First-principles data

Within r2SCAN meta-GGA, V2NbTa3N6 (space group P321) is found to have a calculated E_g of 0.00 eV. Zn2STe (space group P3m1) was studied in GW (G0W0 from PBE), where its calculated E_g equals 1.14 eV. In the lab, ZnS0.5Te0.5 (alloy) shows a band gap of 2.36 eV.